Task: estimate the r²SCAN+rVV10 result for a C atom (in C4F6; bonded to 2 F and C) of reacted hexafluorobutadiene (inserted into a surface Si-O bond) on dried amorphous SiO2, with strained, exposed Si and 1.4 free OH per nm² (coverage 0.69 per nm²) (remark: one small patch, and a learned potential made the glass; the surface is metastable, as it has a lower form; other products may be lower).
Answer: C-F bond distance 1.31 Å, bond distance R(C–C) 1.33 Å and vertical distance above the highest heavy atom of the adsorbate-free surface 2.5 Å